- Zn₉Cu₂Ba (No. 141): r²SCAN unscreened intraband plasma energy 3.83 eV, minimum unscreened plasma energy over polarizations 2.99 eV, ħω of the lowest plasmon 11.60 eV, −ε′/ε″ (633 nm) 0.38, solar absorptivity of the opaque material 31 %, visible light transmittance of a 10 nm film 15 %